Calculated properties

Within r²SCAN, wurtzite Al0.67Sc0.33N with La on 8.33% of the cation sites ((0001) film at +3% biaxial strain, one quasi-random Al28Sc16La4N48 cell) (remark: the same calculation in r2SCAN+rVV10 missed its lab check) is found to have a kt^2 of 29.1 %.
Within HSE, wz-AlN containing Mg and Hf at overall cation-site fractions of 25% and 25%, with both dopants limited to every other (0001) cation layer (stress-free, Al24Mg12Hf12N48 cell) (remark: the same calculation in r2SCAN+rVV10 missed its lab check) is found to have a kt^2 of 18.4 %.